| Formula | Space group | Case | Theory | Remark | Result |
|---|---|---|---|---|---|
| InGaZnO4 | P2/m | vacancy of In, Ga and Zn ordered in rows, charge -3, on the In site with 6 O at 2.15 to 2.21 Å, atom: O with 1 Zn at 1.88 Å and 2 In at 2.06 Å, 2.4 Å from the defect | r²SCAN | - | net Bader charge on O in the ground state -1.26 e; defect-induced change in the Bader charge on oxygen 0.02 e |
| methylated amorphous SiO₂ as a model for SiOCH, with 2.8 Si–CH₃ nm⁻² and 1.4 OH nm⁻² | - | reaction OH* + EtOH → OEt* + H2O (EtOH = ethanol), 1.45 nm² cell, gas at 10 Pa | transition-state theory on ωB97M-V//r²SCAN+rVV10 | r2SCAN+rVV10 missed its lab check on sticking probabilities; one patch of a glass that a learned potential made; the slab may have a lower form; with estimated vibrations | log10 of the net rate per site in s⁻¹ at 150 °C, for this reaction in the absence of competing ones -7.2; log10 of the net rate per site in s⁻¹ at 250 °C, for this reaction in the absence of competing ones -5.9; log10 of the net rate per site in s⁻¹ at 350 °C, for this reaction in the absence of competing ones -5.0; log10 of the net rate per site in s⁻¹ at 450 °C, for this reaction in the absence of competing ones -4.4 |